DFT results

We ran DD-PBE0 on HSE06 geometries on a Cd substitutional (Cd_Si) in elemental silicon (charge +1, spin 3/2, about Td symmetry, nucleus: Cd with 4 Si at 2.58 Å, part of the defect and with the most spin) (remark: the isotropic part lacks core polarization) and found that its A_iso(¹¹¹Cd) is 126 MHz and its axial part (A∥ − a_iso)/2 of the cadmium-111 hyperfine interaction is 0.00 MHz.